First-principles data

| Compound | Space group | System | Theory | Remark | Result |
|---|---|---|---|---|---|
| interstitial H near the interface of SiO2 on 4H-SiC(1-100) | - | 5.6 Å into the amorphous SiO2 from interface 2, bonded to 1 O at charge +1, bonded to 1 O at charge -1, Fermi level at the VBM of 4H-SiC, against H2 molecules | HISS | one site in one model; includes a wider rearrangement of the stack; its rebonding leaves an atom further out short of a bond; involves a charge that breaks a bond of the interface's own; the H stays a proton, with its electrons on the stack's own atoms; not converged with the cell's size; its depth differs with its charge; not checked against measurements | formation energy (charge -1) 2.18 eV |
| Cl_O in amorphous Ga-Zn oxide (Ga:Zn = 1:1) | - | at an O site originally bonded to Ga at 1.85 Å, Ga at 1.89 Å, Zn at 1.97 Å | DFT (r2SCAN) | a learned potential made the glass; not checked against measurements; one site in one model | reaction energy of filling the O vacancy (negative if favourable) (from ½Cl2, charge 0 when empty and +1 when filled, Fermi level at the conduction band minimum) -2.16 eV; reaction energy of filling the O vacancy (negative if favourable) (from ½Cl2, charge +2 when empty and +1 when filled, Fermi level at the conduction band minimum) -2.04 eV |
| Co | P63/mmc | cleavage along a (0001) plane doped with Ir at Co sites, 4.78 Ir per nm² or 1 per 4 primitive cells of the plane, neutral cell, cut between atomic planes 1.98 Å apart | DFT-PBEsol | - | rigid separation energy (at a rigid opening of 0.25 Å) 0.431 J/m²; rigid separation energy (at a rigid opening of 0.45 Å) 1.099 J/m²; rigid separation energy (at a rigid opening of 0.52 Å) 1.353 J/m²; rigid separation energy (at a rigid opening of 0.65 Å) 1.818 J/m²; rigid separation energy (at a rigid opening of 0.9 Å) 2.639 J/m²; rigid separation energy (at a rigid opening of 1.4 Å) 3.812 J/m² |
| Ga-Zn-O in the amorphous phase (Ga:Zn at. ratio 2:1) | - | 11 O atoms (those within 4 Å of the defect) at an O vacancy (charge +2; the missing O was bonded to 3 Ga; nearest metals Ga at 1.9 Å, Ga at 1.9 Å, Ga at 2.1 Å, Ga at 3.2 Å and Zn at 3.5 Å) | DFT (r2SCAN) | not checked against measurements; a learned potential made the glass; includes a lasting rearrangement of the glass; without the cell's charged background, about 0.2 eV higher per unit of positive charge | mean initial-state O 1s binding-energy shift (relative to the same atoms without the defect) 0.18 eV |
| 4H-SiC | P63mc | (C_i–As_Si) defect complex, in its lowest form at each charge | DD-r2SCAN | not checked against measurements | relaxation volume (charge -1, Fermi level at the valence band top) 14.4 Å³; relaxation volume (charge -1, Fermi level at the conduction band bottom) 13.9 Å³; slope of the formation energy with tensile biaxial strain in the (001) plane (charge -1, Fermi level at the valence band top) -456 meV/%; slope of the formation energy with tensile strain under uniaxial stress along [100] (charge -1, Fermi level at the valence band top, minimum over orientations) -274 meV/%; slope of the formation energy with tensile strain under uniaxial stress along [100] (charge -1, Fermi level at the valence band top, maximum over orientations) -14 meV/% |
| reactant complex (RC) of the oxidative addition IrCl3(g) + Si2H6(g) → Ir(SiH3)2Cl3(g) | - | triplet | ωB97X-D3(BJ) | - | Si-Si distance (bond that the reaction breaks) 2.45 Å; Si-Si Mayer bond order (bond that the reaction breaks) 0.72; Ir-Si distance (shorter bond that the reaction forms) 2.31 Å; Ir-Si Mayer bond order (shorter bond that the reaction forms) 0.68; Ir-Si distance (longer bond that the reaction forms) 2.62 Å; Ir-Si Mayer bond order (longer bond that the reaction forms) 0.41 |
| Si dangling bond back-bonded to three Si atoms near the HfSiO4/Si(001) interface | - | 0.5 Å into the Si from interface 2, the lower (001) face of Si against HfSiO4, total charge 0, reaction: Si• + HF → Si-F + H | hybrid DFT (HSE06) | one path at one site in one model; not checked against measurements | reaction energy from separated reactants to separated products 0.29 eV |
| gaseous Ir(C2H4)CpCl2 | - | - | ωB97X-D3(BJ) | - | dipole moment 7.76 D |
| trisilylamine adsorbed on fluorinated rutile TiO2(110), with 5.2 terminal F and 5.2 bridging F per nm² | - | coverage 0.87 per nm², reacted: split into Si3NH7F2 (with F2 from the surface, unbound) and H2 (unbound), 2 Si-H bonds opened and 1 H-H bond formed | RPBE-D3//r2SCAN+rVV10 | not checked against measurements; electrons probably enter the slab's conduction band, so it's sensitive to the cell and method; depends on the slab's thickness; the surface is metastable, as it has a lower form; other products may be lower | reactive adsorption energy from the gas (negative if exothermic) -2.99 eV |
| CuAl2 | I4/mcm | free-standing (101) slab, 1.12 nm thick,, 18 atomic layers, both faces Al-terminated and cut 0.34 Å above the next Cu layer, with 4.3 Cl atoms/nm² adsorbed in an ordered layer on the top face, 300 K, current along [1-1-1] | RPBE on rescaled r2SCAN geometries | not checked against measurements | ballistic conductance per width 6.46 G₀/nm; ballistic conductance per cross-sectional area 0.437 ×10¹⁵ S/m²; ratio to the bulk's ballistic conductance per area 0.449; ratio to the bulk's conductivity (at the same constant relaxation time) 0.273 |
| rutile TiO2 with 4 V for Ti and 1 Ti vacancy in 12 formula units | - | lowest arrangement found, stress-free, space group P1, the ideal rutile cell's axes a ≤ b | DFT-PBEsol | not checked against measurements | lattice constant a 4.594 Å; lattice constant b 4.596 Å; lattice constant c 2.912 Å; volume per formula unit 30.74 Å³; largest deviation of a cell angle from 90° 0.1 degrees |
| reaction AlH(iPr-amd)* → Al(iPr-amd)* + H* on Al-terminated NiAl(100) | - | iPr-amd: N,N'-diisopropylacetamidinate | RPBE//rev-vdW-DF2 | - | activation barrier from the adsorbed reactant 1.04 eV |